Calculated properties

Q: What does DFT (r2SCAN) give for RuPd₂In₃ (space group P4/mmm)?
A: The magnitude of the Pd quadrupole coupling constant is 20.0 MHz and the highest Pd NQR frequency is 6.00 MHz.

Q: What does DFT (r2SCAN) give for BaAuAl (space group P4/nmm)?
A: The magnitude of the Al quadrupole coupling constant is 2.40 MHz and the highest Al NQR frequency is 0.719 MHz.

Q: What does DFT (r2SCAN) give for ordered Zr₀.₅Ti₀.₅As (space group P-6m2)?
A: The magnitude of the Ti quadrupole coupling constant is 12.0 MHz and the highest Ti NQR frequency is 2.57 MHz.

Task: estimate the r2SCAN+U+rVV10 result for ordered Zr₀.₅Ti₀.₅Br₂ (space group Cm).
Answer: magnitude of the Ti quadrupole coupling constant 18.1 MHz and highest Ti NQR frequency 3.88 MHz

Task: estimate the DFT (r2SCAN) result for Mg₂ZrPd (space group Cmcm).
Answer: magnitude of the Zr quadrupole coupling constant 32.2 MHz, highest Zr NQR frequency 8.92 MHz, V_zz(Pd) -6.71 ×10²¹ V/m², η of the EFG at Pd 0.83, magnitude of the Pd quadrupole coupling constant 107 MHz and highest Pd NQR frequency 29.1 MHz

Task: estimate the r2SCAN+U result for CrTi₂(PO₄)₃ (space group C2/c).
Answer: magnitude of the Ti quadrupole coupling constant 27.4 MHz and highest Ti NQR frequency 5.81 MHz

Q: What does DFT (r2SCAN) give for Au₂ZnBi (space group P2₁/m)?
A: The magnitude of the Bi quadrupole coupling constant is 181 MHz and the highest Bi NQR frequency is 30.1 MHz.

Q: What does DFT (r2SCAN) give for Ca8Al2Bi (space group Immm)?
A: The magnitude of the Bi quadrupole coupling constant is 195 MHz and the highest Bi NQR frequency is 32.1 MHz.

Task: estimate the r2SCAN+rVV10 result for Cs₂KAg₃As₂ (space group R-3m).
Answer: magnitude of the As quadrupole coupling constant 22.2 MHz and highest As NQR frequency 11.1 MHz

Q: What does DFT (r2SCAN) give for RbHS2O7 (space group P21/c)?
A: The magnitude of the H quadrupole coupling constant is 0.154 MHz and the highest H NQR frequency is 0.123 MHz.

Q: What does r2SCAN+rVV10 give for Ag₂ScInSe₄ (space group I-4)?
A: The magnitude of the In quadrupole coupling constant is 14.0 MHz, the highest In NQR frequency is 2.34 MHz, the V_zz(Se) is 15.7 ×10²¹ V/m² and the η of the EFG at Se is 0.43.

Q: What does r2SCAN+U give for FeSnRuO₆ (space group P4₂nm)?
A: The magnitude of the Ru quadrupole coupling constant is 44.1 MHz and the highest Ru NQR frequency is 12.9 MHz.

Task: estimate the r2SCAN+rVV10 result for SrCaSn₂S₄ (space group P2/m).
Answer: magnitude of the Ca quadrupole coupling constant 0.247 MHz and highest Ca NQR frequency 0.051 MHz

Q: What does r2SCAN+U give for NaSrVF₆ (space group P312)?
A: The magnitude of the Sr quadrupole coupling constant is 8.61 MHz, the highest Sr NQR frequency is 1.44 MHz, the V_zz(V) is 8.72 ×10²¹ V/m², the η of the EFG at V is 0.00, the magnitude of the V quadrupole coupling constant is 11.0 MHz and the highest V NQR frequency is 2.35 MHz.

Q: What does DFT (r2SCAN) give for Pd₇ZnAs₂ (space group I4/mmm)?
A: The magnitude of the As quadrupole coupling constant is 18.2 MHz and the highest As NQR frequency is 9.08 MHz.

Task: estimate the DFT (r2SCAN) result for LiBiW₂O₈ (space group P2/c).
Answer: magnitude of the Bi quadrupole coupling constant 131 MHz, highest Bi NQR frequency 20.5 MHz, V_zz(W) 24.8 ×10²¹ V/m² and η of the EFG at W 0.84

Task: estimate the r2SCAN+U+rVV10 result for K₂NiBr₂Cl₄ (space group I4/mmm).
Answer: magnitude of the Ni quadrupole coupling constant 4.89 MHz, highest Ni NQR frequency 2.44 MHz, V_zz(Br) 56.5 ×10²¹ V/m², η of the EFG at Br 0.00, magnitude of the Br quadrupole coupling constant 422 MHz and highest Br NQR frequency 211 MHz

Q: What does DFT (r2SCAN) give for VFe₅Al₂ (space group I4/mmm)?
A: The magnitude of the Al quadrupole coupling constant is 4.50 MHz and the highest Al NQR frequency is 1.35 MHz.

Q: What does r2SCAN+rVV10 give for C16H12N2NiO8S4 (space group P-1)?
A: The magnitude of the Ni quadrupole coupling constant is 52.5 MHz and the highest Ni NQR frequency is 26.3 MHz.

Task: estimate the DFT (r2SCAN) result for LaAu₁₀Zn₂ (space group Fmmm).
Answer: magnitude of the Zn quadrupole coupling constant 8.14 MHz and highest Zn NQR frequency 2.39 MHz

Q: What does r2SCAN+rVV10 give for K₄CaBr₆ (space group R-3c)?
A: The magnitude of the Br quadrupole coupling constant is 24.9 MHz and the highest Br NQR frequency is 13.5 MHz.

Q: What does DFT (r2SCAN) give for CaAg5Zn2 (space group Immm)?
A: The magnitude of the Zn quadrupole coupling constant is 8.30 MHz and the highest Zn NQR frequency is 2.28 MHz.

Q: What does DFT (r2SCAN) give for BiSc₂O₂ (space group I4/mmm)?
A: The magnitude of the Sc quadrupole coupling constant is 19.1 MHz, the highest Sc NQR frequency is 4.10 MHz, the V_zz(O) is 0.81 ×10²¹ V/m², the η of the EFG at O is 0.00, the magnitude of the O quadrupole coupling constant is 0.504 MHz and the highest O NQR frequency is 0.151 MHz.

Task: estimate the r2SCAN+rVV10 result for CsInThBr₆ (space group P-31c).
Answer: magnitude of the In quadrupole coupling constant 64.9 MHz, highest In NQR frequency 10.8 MHz, V_zz(Th) 3.96 ×10²¹ V/m², η of the EFG at Th 0.00, magnitude of the Th quadrupole coupling constant 298 MHz and highest Th NQR frequency 89.4 MHz

Task: estimate the r2SCAN+rVV10 result for KBaBi (space group P6₃/mmc).
Answer: magnitude of the Ba quadrupole coupling constant 22.3 MHz, highest Ba NQR frequency 11.2 MHz, V_zz(Bi) -4.64 ×10²¹ V/m², η of the EFG at Bi 0.00, magnitude of the Bi quadrupole coupling constant 47.3 MHz and highest Bi NQR frequency 7.89 MHz

Task: estimate the DFT (r2SCAN) result for Y₅Co₂Zn (space group I4/mcm).
Answer: magnitude of the Zn quadrupole coupling constant 0.529 MHz and highest Zn NQR frequency 0.159 MHz

Task: estimate the r2SCAN+rVV10 result for C7H4Cl5FOTi (space group P21/c).
Answer: magnitude of the O quadrupole coupling constant 8.36 MHz, highest O NQR frequency 2.42 MHz, V_zz(F) 26.9 ×10²¹ V/m² and η of the EFG at F 0.28

Q: What does DFT (r2SCAN) give for LaRuSbO (space group P4/nmm)?
A: The magnitude of the Ru quadrupole coupling constant is 43.8 MHz, the highest Ru NQR frequency is 13.1 MHz, the V_zz(Sb) is -6.31 ×10²¹ V/m², the η of the EFG at Sb is 0.00, the magnitude of the Sb quadrupole coupling constant is 82.8 MHz and the highest Sb NQR frequency is 24.9 MHz.

Task: estimate the r2SCAN+U result for CrSbO4 (space group Cmmm).
Answer: magnitude of the Sb quadrupole coupling constant 144 MHz and highest Sb NQR frequency 38.7 MHz

Task: estimate the DFT (r2SCAN) result for Ca2Pd3As (space group R-3m).
Answer: magnitude of the As quadrupole coupling constant 58.8 MHz and highest As NQR frequency 29.4 MHz

Q: What does r2SCAN+U give for Sr₂BiPuO₆ (space group C2/m)?
A: The magnitude of the Bi quadrupole coupling constant is 41.3 MHz and the highest Bi NQR frequency is 6.61 MHz.

Task: estimate the r2SCAN+rVV10 result for Ba₂Bi₃Sb₂ (space group C2/m).
Answer: magnitude of the Sb quadrupole coupling constant 330 MHz and highest Sb NQR frequency 89.1 MHz